Fe4Ir3 (No. 139); DFT-PBEsol; a-axis lattice constant 2.799 angstrom; unit-cell edge length c 22.17 angstrom; mass density 15.29 g/cm³; mean nearest-neighbour distance 2.465 angstrom; average nearest-neighbor distance around Fe (CN = 12) 2.585 angstrom